A C-on-Si antisite adjacent to substitutional Cl on the C site in 4H-CSi (4H polytype, charge +2, spin 1/2, on the hexagonal site of Si and the quasi-cubic site of C, about Cs symmetry, nucleus: Si with 4 C at 1.87 to 1.92 Å, 2.8 Å from the atom with the most spin, mean of 2 alike) was studied in PBEsol on HSE06 geometries (remark: the isotropic part lacks core polarization), where its isotropic ²⁹Si hyperfine coupling a equals -14.7 MHz and its axial ²⁹Si hyperfine coupling b (A∥ = a + 2b) equals -1.41 MHz.